Calculated properties

Crystal, Space group, System, Theory, Surface energy [J/m²]
Pt₂CuAl, I4/mmm, "(100) facet, slab thickness = 9.9 Å", r2SCAN+SOC, 2.08